DFT results

Cd4Mg2Se5Te in P3m1, at 0.5 GPa
functional: PBEsol
remark: without LO-TO splitting
top optical phonon: 293 cm-1

GeSi5 in Cmc21
functional: PBEsol
remark: without LO-TO splitting
top optical phonon: 518 cm-1

rhombohedral InGa₃As₂Sb₂ in R3m, No. 160, (112̄0) in-plane biaxial strain of +1.5%
functional: PET-OMat-S (machine-learned potential)
remark: without LO-TO splitting
top optical phonon: 233 cm-1

CoAsO4 in C2/m, at 4 GPa
functional: r2SCAN+D3(BJ)
remark: without LO-TO splitting
top optical phonon: 702 cm-1

monoclinic InSbF₆ in C2/m, No. 12
functional: r2SCAN
remark: without LO-TO splitting
top optical phonon: 553 cm-1

MgPt2Zn3 in P6/mmm
functional: LDA
remark: without LO-TO splitting
top optical phonon: 334 cm-1

tetragonal MnCoSi₄ in P4/mmm, No. 123
functional: MACE-MPA-0 (machine-learned potential)
remark: without LO-TO splitting
top optical phonon: 415 cm-1

Na2NiZnO4 in P2/m, +2.4% uniaxial strain along [100]
functional: HSE06
remark: without LO-TO splitting
top optical phonon: 596 cm-1